{"compound": "Na4In2H", "space_group": "Pmmn", "method": "r2SCAN+rVV10", "mass per unit volume [g/cm³]": 3.11, "cohesive energy (E_coh) [eV/atom]": 1.85, "total DOS at the Fermi energy [per eV per atom]": 0.415}
{"compound": "tetragonal intermetallic TmMgPb", "space_group": "I4/mmm", "method": "r2SCAN meta-GGA", "mass per unit volume [g/cm³]": 8.72, "energy relative to competing phases [meV per atom]": -68, "total DOS at the Fermi energy [per eV per atom]": 0.29}
{"compound": "triclinic TlC₂O₂", "space_group": "P1̄", "method": "r2SCAN+rVV10", "mass per unit volume [g/cm³]": 5.73, "cohesive energy (E_coh) [eV/atom]": 5.36}
{"compound": "rhombohedral intermetallic Rh₂CdIn", "space_group": "R3̄m", "method": "r2SCAN meta-GGA", "mass per unit volume [g/cm³]": 11.02, "energy relative to competing phases [meV per atom]": 5, "cohesive energy (E_coh) [eV/atom]": 3.97, "total DOS at the Fermi energy [per eV per atom]": 0.36}
{"compound": "tetragonal cesium sodium telluride (CsNaTe)", "space_group": "P4/nmm", "method": "r2SCAN+rVV10", "mass per unit volume [g/cm³]": 3.97, "energy relative to competing phases [meV per atom]": -51, "cohesive energy (E_coh) [eV/atom]": 2.71}
{"compound": "monoclinic Cd₂P₃I", "space_group": "C2/c", "method": "r2SCAN meta-GGA", "mass per unit volume [g/cm³]": 5.08, "energy relative to competing phases [meV per atom]": 4, "cohesive energy (E_coh) [eV/atom]": 2.59}
{"compound": "Ba2Pt3", "space_group": "Cmce", "method": "r2SCAN+rVV10", "mass per unit volume [g/cm³]": 11.54, "energy relative to competing phases [meV per atom]": -19, "cohesive energy (E_coh) [eV/atom]": 5.44, "total DOS at the Fermi energy [per eV per atom]": 0.26}
{"compound": "rhombohedral lithium bismuth oxide (Li₇BiO₆)", "space_group": "R3", "method": "r2SCAN meta-GGA", "mass per unit volume [g/cm³]": 4.29, "energy relative to competing phases [meV per atom]": 16, "cohesive energy (E_coh) [eV/atom]": 3.98}
{"compound": "hexagonal potassium tantalum boride (KTaB₄)", "space_group": "P6/mmm", "method": "r2SCAN meta-GGA", "mass per unit volume [g/cm³]": 6.42, "energy relative to competing phases [meV per atom]": 81, "cohesive energy (E_coh) [eV/atom]": 5.94, "total DOS at the Fermi energy [per eV per atom]": 0.11}
{"compound": "rhombohedral Li₄Mg₂ON₂", "space_group": "R3m", "method": "r2SCAN+rVV10", "mass per unit volume [g/cm³]": 2.06, "energy relative to competing phases [meV per atom]": 130, "cohesive energy (E_coh) [eV/atom]": 3.59}
{"compound": "orthorhombic K₃BC₂N₂", "space_group": "Imm2", "method": "r2SCAN+rVV10", "mass per unit volume [g/cm³]": 2.04, "energy relative to competing phases [meV per atom]": 312, "cohesive energy (E_coh) [eV/atom]": 4.51}
{"compound": "hexagonal tantalum beryllium boride (TaBeB)", "space_group": "P6₃/mmc", "method": "r2SCAN meta-GGA", "mass per unit volume [g/cm³]": 11.26, "cohesive energy (E_coh) [eV/atom]": 6.69, "total DOS at the Fermi energy [per eV per atom]": 0.081}